Computed values

Formula	Symmetry	Theory	Result
lithium mercury chloride (LiHg$_{2}$Cl$_{5}$)	P1	r²SCAN+rVV10 shifted to the HSE06 gap	long-wavelength refractive index 1.91; optical dielectric constant 3.64; n(589 nm) 1.96; optical anisotropy Δn in the long-wavelength limit 0.253; refractive-index anisotropy at 589 nm 0.278; Abbe number 26
CuZnSi2O6	C2/c	r²SCAN+U	O 2p orbital occupancy per atom 5.2; mean energy of the filled oxygen 2p states measured from the valence band edge -3.07 eV
In6GaSn2	C2/m	r²SCAN	V$_{zz}$(Ga) 3.98 ×10²¹ V/m²; η of the EFG at Ga 0.02; Ga quadrupolar coupling constant C$_{Q}$ (absolute value) 16.5 MHz; maximum gallium nuclear quadrupole resonance (NQR) frequency 8.23 MHz; V$_{zz}$(Sn) 5.96 ×10²¹ V/m²; η of the EFG at Sn 0.01
C$_{4}$H$_{4}$KN$_{3}$O$_{5}$	P2$_{1}$/c	r²SCAN+rVV10 shifted to the HSE06 gap	direct absorption edge (α = 1 μm⁻¹) 5.46 eV; calculated optical absorption onset relative to E$_{g}$ 0.29 eV; direct absorption edge (α = 10 μm⁻¹) 5.59 eV; linear absorption coefficient (direct transitions, 589 nm) 0.00 per μm; η$_{max}$ of an ideal 0.5 μm thick solar cell (direct transitions only) 0.0 %